First-principles data

[DFT-r2SCAN] H_i in a-In-Ge-O (In:Ge = 5:1), 155-atom sample no. 2, Fermi level at the conduction band minimum, against ½H2 (remark: a learned potential made the glass; not checked against measurements): formation energy at the most stable site (charge -1, counting only the hydride at -1) = 1.23 eV
[rev-vdW-DF2 with spin-orbit coupling] monolayer SnS2 on a polar monolayer of α-In2Se3-type In2Te3, 2×2 on √3×√3 cells, rotated by 30°, the polar layer strained to fit, the polar layer's dipole towards SnS2, which lies on its fourfold side (remark: not checked against measurements; rough, as the gap is nearly or fully closed): valence band maximum relative to the vacuum above (at 0.27 of the way from Γ to K in the supercell's folded zone) = -5.421 eV, share of the valence band maximum on layer 1 from the bottom = 100 %, share of the valence band maximum on layer 2 from the bottom = 0.00 %, conduction band minimum relative to the vacuum above (at Γ in the supercell's folded zone) = -5.480 eV, share of the conduction band minimum on layer 1 from the bottom = 3 %, share of the conduction band minimum on layer 2 from the bottom = 97 %
[harmonic transition-state theory on rev-vdW-DF2] bond scission of adsorbed PH2 that gives PH* and H* on rhodium (100) (remark: this method missed its lab check on barriers; the saddle is mainly another motion than the bond's breaking): log10 of the forward rate constant in s⁻¹ (200 °C) = 12.3, log10 of the forward rate constant in s⁻¹ (300 °C) = 12.3, log10 of the forward rate constant in s⁻¹ (400 °C) = 12.3, log10 of the backward rate constant in s⁻¹ (300 °C, per site at unit coverages) = -0.7
[RPBE//rev-vdW-DF2] scission of surface-bound Ru(C2H5)F4 into surface-bound RuF4 and C2H5 on the Al/Ru termination of RuAl(110) (remark: this method puts whole depositions too far uphill): reaction energy (each species adsorbed separately) = -0.12 eV
[DFT-PBEsol] perovskite BaTiO3 with 1 Y for Ti and 1 interstitial H in 8 formula units, lowest arrangement found, stress-free, space group P1, pseudocubic axes a ≤ b ≤ c (remark: not checked against measurements; the cell is polar, so this may be a frozen ferroelectric's response; includes local shifts around the defects): ionic polarization from formal charges = 23.9 μC/cm²
[r2SCAN + one-dimensional multiphonon theory with HSE06 coupling] wurtzite aluminum nitride (P6_3mc), P dopant on a N site, net spin 0 μB at charge +2 and 1 μB at charge +1, in a metastable form at charge +2 (remark: one charge would lose its carrier to a band; one vibration describes it poorly; other routes probably dominate; such values missed their lab check badly, and real capture can be far faster): direct multiphonon capture cross-section at 300 K (electron capture at charge +2) = 2.9e-22 cm²
[PBE0-D3(BJ)/SMD//B3LYP-D4 with 12 explicit outer waters] loss of H⁺ from [Ru(NO3)2(H2O)4]⁺ to give [Ru(NO3)2(OH)(H2O)3] in water, ligand, in any protonation state: nitrate (remark: the same calculation in ωB97M-V/SMD missed its lab check; the method's mean absolute error on like measurements is 2.2 log units): pKa at 25 °C = 1.1
[DD-RSH-CAM] MgZn7Se8 (F-43m), Sb dopant on a Mg site, an ordered alloy: transition level above valence band (+3/+2) = 0.40 eV, transition level below conduction band (+3/+2) = 2.80 eV, transition level above valence band (+2/+1) = 0.92 eV, transition level below conduction band (+2/+1) = 2.28 eV, transition level above valence band (+1/0) = 2.33 eV, transition level below conduction band (+1/0) = 0.87 eV
[DFT-PBEsol] Se-doped Cu(111)/bcc Ta(110) coincidence interface, one solute atom per 0.78 nm², matched at 14:10 surface cells, rotated by 10.2°, Ta strained by 3.1% and -2.7% (remark: not checked against measurements; an idealized interface, with no sites tried inside the Ta): segregation energy from a substitutional site in bulk Cu (negative if bound) (most stable site) = -0.75 eV
[DFT-PBEsol] α-cristobalite SiO2(101) surface with 4.9 single silanol groups per nm², band of the Si-O stretch of OH bonded to Hf and Si (mixed with the motion of the slab's own bonds; bend of OH bonded to Si; 2 modes per cell) at the reacting site after the step O-HfCl3* + N2H4 → O-HfCl2(NHNH2)* + HCl (earlier: HfCl4 binds at O-H and loses Cl as HCl), 1.6 nm² cell (remark: not checked against measurements; another conformer than in r2SCAN+rVV10; the product may have lower forms; less sure, as it couples to atoms that were held; rough, from few k-points): infrared intensity (per cell, summed over both in-plane directions) = 660 km/mol
[LAK ΔSCF on r2SCAN geometries] amorphous oxide with a metal composition of In:Ga:Zn = 1:1:2, Zn atom (with a share of the trapped electrons; neighbours O at 1.97, 2.03 and 2.08 Å; nearest metal Zn at 2.42 Å; 1.64 Å from the defect) at an O vacancy with one H 2.4 Å away (charge -1; as H on metal; the missing O was bonded to 1 In, 1 Ga and 2 Zn; the metals nearest to the vacant site are Zn at 1.5 Å, Zn at 1.6 Å, In at 2.0 Å, Ga at 3.0 Å and Ga at 3.6 Å) (remark: not checked against measurements; a learned potential made the glass; it may ionize in a larger cell; metals trap two of the electrons, and in HSE06 such forms are almost never as stable as charge +1; includes a lasting rearrangement of the glass; without the cell's charged background, about 0.2 eV higher per unit of positive charge): core-level Zn 2p binding-energy shift (relative to its element's mean in the defect-free film) = -0.39 eV
[DFT-HSE06] Ga7AlAs8 (F-43m), K dopant on an Al site, an ordered alloy (remark: not converged with the cell's size; spin-orbit coupling matters here, and is left out; a charge may not be stable): transition level above valence band (0/-1) = 0.71 eV, transition level below conduction band (0/-1) = 0.77 eV
[r2SCAN+rVV10] vacuum-separated HfO2 (010) slab containing 6 cation planes and constructed from the non-centrosymmetric orthorhombic structure (space group Pca2_1), polar axis c, 2×1 cell, bare, doped with 2 Gd for Hf and 1 O vacancy per 53 Å² cell, dopants in the middle layers (remark: not checked against measurements; includes the doped film's leaving its phase): mean change on doping in the bond vectors of cation layer 1 (counted from the face with the higher vacuum level before doping) = 0.11 Å, mean change on doping in the bond vectors of cation layer 2 (counted from the face with the higher vacuum level before doping) = 0.35 Å, mean change on doping in the bond vectors of cation layer 3 (counted from the face with the higher vacuum level before doping) = 0.58 Å, mean change on doping in the bond vectors of cation layer 4 (counted from the face with the higher vacuum level before doping) = 0.45 Å, mean change on doping in the bond vectors of cation layer 5 (counted from the face with the higher vacuum level before doping) = 0.45 Å, mean change on doping in the bond vectors of cation layer 6 (counted from the face with the higher vacuum level before doping) = 0.27 Å
[DFT-HSE06] cubic Y2O3 (Ia-3), Ca on Y's site next to N on O's site, charge +1, spin 1/2, on the Y site with 6 O at a mean 2.28 Å, about C1 symmetry, nucleus: O with 1 N at 1.39 Å, 1 Ca at 2.32 Å and 2 Y at 2.44 to 2.52 Å, 1.39 Å from the atom with the most spin: principal ¹⁷O hyperfine value (smallest in size) = 14.2 MHz, principal ¹⁷O hyperfine value (middle in size) = 17.0 MHz, principal ¹⁷O hyperfine value (largest in size) = -95.2 MHz, core-polarization part of the isotropic ¹⁷O hyperfine coupling = 29.5 MHz
[DFT-r2SCAN] Mg at the Σ11 (332)[1-10] symmetric tilt grain boundary in fcc Cu, one solute atom per 1.20 nm² (remark: only its sign was checked against measurements): Rice-Wang change in the work of separation per solute atom (negative if embrittling) (solute at its most stable site on either fracture surface) = -0.27 eV, change in the work of separation per area (solute at its most stable site on either fracture surface) = -0.04 J/m²
[LAK on r2SCAN geometries] amorphous oxide with a metal composition of In:Ga:Zn = 4:1:1, In atom (neighbours O at 2.12, 2.13, 2.15, 2.16 and 2.19 Å; H at 1.94 Å; nearest metal In at 2.98 Å; 1.94 Å from the defect) at an O vacancy holding one H (charge +1; as H on metal; the missing O was bonded to 4 In; nearest metals In at 2.1 Å, In at 2.3 Å, In at 2.5 Å, In at 2.6 Å and Ga at 3.3 Å) (remark: such values missed their lab check, which had only other elements; a learned potential made the glass): quadrupole coupling C_Q of ¹¹⁵In = -107 MHz, field-gradient asymmetry η = 0.75
[r2SCAN on r2SCAN+rVV10 geometries] pristine TiN(100), surface Ti atom (bonded to 5 N, and to O of the adsorbate; 0.1 Å below the adsorbate-free surface's top heavy atom; one of 3 alike) beside intact adsorbed Si(OEt)4, coverage 0.86 per nm²: Bader charge of Ti (ground state) = 1.89 e, Bader charge of Ti (with the core hole, counting its charge) = 1.51 e, range of the initial-state Ti 2p3/2 shifts over the like atoms (highest less lowest) = 0.05 eV
[DFT-r2SCAN] amorphous In-Ga oxide (In:Ga = 3:1), 12 O atoms (those within 4 Å of the defect) at an O vacancy (charge +2; the missing O was bonded to 4 In; nearest metals In at 2.1 Å, In at 2.2 Å, In at 2.4 Å, In at 2.6 Å and In at 3.5 Å) (remark: not checked against measurements; a learned potential made the glass; the structure isn't a minimum in HSE06; without the cell's charged background, about 0.2 eV higher per unit of positive charge): mean initial-state O 1s binding-energy shift (relative to the same atoms without the defect) = 0.01 eV
[r2SCAN+rVV10] hydroxylated m-HfO2(-111) with 2.3 terminal and 2.3 bridging OH groups per nm², band of the skeletal bend at C bonded to two C and N (mixed with the skeletal bend at CH bonded to two C; skeletal bend at Hf bonded to N and six O; the 3rd highest in wavenumber of 3 such; one mode per cell) at the reacting site after the step OH* + aniline → NHPh* + H2O, 1.3 nm² cell (remark: not checked against measurements; the product may have lower forms): infrared intensity (per cell, field normal to the surface) = 0.4 km/mol
[HISS + transition-state theory with a kT/h prefactor] O-vacancy defect near the interface of an amorphous La2O3 film on amorphous HfO2, 1.3 Å into the amorphous HfO2 from interface 1, total charge +1, reaction: H in the O vacancy → the vacancy + H on a nearby anion (remark: one path at one site in one model; the products have a lower arrangement; not checked against measurements): log10 of the zero-point-corrected reverse rate per second (at 125 °C) = 5.7, log10 of the zero-point-corrected reverse rate per second (at 400 °C) = 8.9
[DFT-r2SCAN] amorphous oxide with a metal composition of In:Ga:Zn = 2:1:3, In atom (bonded to 6 O at 2.08 to 2.30 Å), defect-free, quenched sample 6 (remark: such values missed their lab check, which had only other elements; a learned potential made the glass): quadrupole coupling C_Q of ¹¹⁵In = -247 MHz, field-gradient asymmetry η = 0.45
[DD-PBE0 on HSE06 geometries] α-Al2O3 (R-3c), Ca on Al's site next to interstitial Cu, charge -1, spin 1/2, about C3 symmetry, nucleus: Cu with 6 O at 2.10 to 2.24 Å and 1 Al at 2.14 Å, part of the defect, 2.14 Å from the atom with the most spin (remark: transition-metal guests' couplings missed their lab check; this charge is never the stable one; the orbital term is left out, and may be large): axial ⁶³Cu hyperfine coupling b (A∥ = a + 2b) = 90.6 MHz
[rev-vdW-DF2] bare Ir(111), band of the umbrella of CH3 bonded to C (2 modes per cell) at the reacting site after the step ZnEt2 → ZnEt* + Et*, 1.0 nm² cell (remark: such values missed their lab check in r2SCAN+rVV10; the product may have lower forms): harmonic wavenumber (intensity-weighted mean) = 1355 cm-1
[r2SCAN ΔSCF on r2SCAN+rVV10 geometries] bare Ru(0001), Ti atom (bonded to 4 F, and to Ru of the surface) of intact adsorbed TiF4, coverage 0.99 per nm² (remark: its lab check passed, but had no case like this; its calibration, in a metal, may not carry over; less sure for a transition metal in a compound): core-level Ti 2p3/2 binding energy (from the Fermi level, calibrated to one measured line) = 455.82 eV